Calculated properties

formula  space group  functional  remark  formation energy per atom [eV/atom]
MgCd3HgSeTe4  #8  LAK  doubtful: it includes the strain energy of another functional's geometry  -0.6
ZnCd4S3Se2  #71  MACE-MPA-0 (machine-learned potential)  -  -0.5